First-principles data

rhombohedral CsGeCl3 by HSE06 -> band gap by HSE06 2.80 eV
rhombohedral CsGeBr3 in R3m by HSE06 -> band gap by HSE06 1.89 eV